PBEsol+D3(BJ) gives K₂SrZn₂Se₂S₂ in Cm, No. 8 (remark: doubtful: it includes the strain energy of another functional's geometry) an energy of mixing from K2SrZn2S4 and K2SrZn2Se4 in the C2/m structure of 4.643 meV/atom.